First-principles data

1. H2O adsorbed on Ru(0001) with a precoverage of 5.9 C2H5 nm⁻², 1.02 nm² cell: optB88-vdW//rev-vdW-DF2 (remark: the same calculation in rev-vdW-DF2 missed its lab check on clean surfaces) adsorption energy (negative values indicate binding) -0.24 eV
2. clean monoclinic HfO2(001) surface, surface Hf atom (bonded to 5 O, and to F of the adsorbate; 0.9 Å below the adsorbate-free surface's top heavy atom; one of 2 alike) beside reacted F2 (split into 2 × F (on Hf)), coverage 0.95 per nm²: HSE06 ΔSCF on r²SCAN+rVV10 geometries (remark: its lab check passed, but had no case like this; the surface is metastable, as it has a lower form; other products may be lower; less sure for a transition metal in a compound) Hf 4f7/2 chemical shift referenced to the substrate's own Hf 4f7/2 line 0.40 eV
3. initially bare 4H-SiC(11-20), after adsorbing 7.5 HCl per nm², 1.07 nm² cell: HSE06//r²SCAN+rVV10 (remark: r2SCAN+rVV10 missed its lab check on level shifts) HOMO level of the slab's upper half relative to vacuum -7.26 eV, LUMO level of the upper half of the slab relative to vacuum -3.28 eV
4. diamond(100)-(2×1), with one H on each dimer atom, after replacing 1.0 H per nm² by Br, 1.01 nm² cell: r²SCAN+rVV10 broken backbonds per supercell 0
5. NH2/NH-terminated β-Si3N4(0001) (6.0 NH2/nm², 6.0 NH/nm²), etch step (*N)2(*NH)Si(CH3) + HCl(g) → (*N)2(*NH)SiCl + CH4(g) (HCl replacing CH3), 1.50 nm² cell: rev-vdW-DF2//r²SCAN+rVV10 (remark: not checked against measurements; a proton is already shared or passed in the adsorbed state) E_ads of the reactant (negative if bound) -0.95 eV
6. Hf0.5Zr0.5O2 (polar orthorhombic Pca2₁) doped with Ho on 6.25% of the cation sublattice and charge-balanced by vacancies on 1.56% of O sites, stress-free, one quasi-random Hf15Zr15Ho2O63 cell, lowest unconstrained path found for polarization reversal in 32 formula units: r²SCAN+rVV10 (remark: 4f levels left out) saddle-point volume per cation site 33.81 Å3, calculated VBM–CBM gap (at the transition state) 4.21 eV
7. MgF2(110), reaction Mg* + en(g) → Mg(en)* (en = ethylenediamine) at a top Mg atom (originally bonded to 5 F), 1.58 nm² cell: HSE06-D3(BJ)//r²SCAN+rVV10 (remark: not checked against measurements) reaction energy ΔE for taking up the ligand -2.61 eV
8. α-Al2O3 (surface orientation (1-102), no adsorbates), ordered monolayer of the thiol C8H18S (R-SH → RS* + H*, R = octyl, H* on a surface anion), 4.11 molecules per nm², 1 per cell: rev-vdW-DF2 (remark: this kind of calculation missed its lab check; such changes were mostly too negative) work function change upon coating (vacuum level shift, no band bending) 0.23 eV
9. In-Ga-Zn oxide (amorphous, 1:4:1 metal atomic ratio), Ga atom (bonded to 5 O at 1.82 to 2.14 Å), defect-free, quenched sample 5: HSE06 on r²SCAN geometries (remark: such values missed their lab check; a learned potential made the glass) ⁷¹Ga quadrupolar coupling constant C_Q -14.2 MHz
10. nitrided SiO2 film on the polar 4H-SiC surfaces, C atom (bonded to 4 Si at 1.88 to 1.91 Å; 2.8 Å from the defect's centre; 1.3 Å into the 4H-SiC from the interface at the Si face (0001) of 4H-SiC) at interstitial H (charge 0; spin moment 1 μB; 1.5 Å into the amorphous SiO2 from the interface at the Si face (0001) of 4H-SiC) in a stack: HSE06 ΔSCF (remark: atoms' shifts narrowly missed their lab check; one small model of the interface; the mean of any spin-split line; includes a wider rearrangement of the stack; atoms move off their sites) ΔEB(C 1s) relative to the same atom in the defect-free system 1.48 eV
11. reaction Mo(CH2CHCH2)Cp(CO)2* → MoCp(CO)2* + CH2CHCH2* on Mo(110) precovered with 11.4 O per nm², 1.75 nm² cell: rev-vdW-DF2 (remark: this method missed its lab check on clean surfaces' barriers; the layer has a lower arrangement that the search missed; the layer rearranges into a higher form than its reference, and a lower one may exist) ETS relative to the gas-phase reactant -1.26 eV
12. rhombohedral LaAlO3 (R-3c), Co on Al's site, with the pure elements as reservoirs: HSE06 (remark: a hybrid suits this metal reservoir poorly; not checked against measurements) formation energy (EF = Eg/2) 4.61 eV, ground-state defect charge for EF − EV = Eg/2 -1 e, E_form at the VBM (q = +1) 3.80 eV, E_form at the VBM (q = 0) 4.76 eV, E_form at the VBM (q = -1) 7.35 eV, E_form at the VBM (q = -2) 12.52 eV